Simulation summary

Pb$_2$Ge$_6$S$_3$Se$_5$, 2D sheet by DFT (PBE) => average nearest-neighbour interatomic distance 2.549 Å, z$_{max}$ − z$_{min}$ of the atomic positions 8.887 Å, lattice constant a 4.005 Å, unit cell dimension b 8.587 Å, mean interatomic distance between lead and its 3 nearest neighbouring atoms 2.848 Å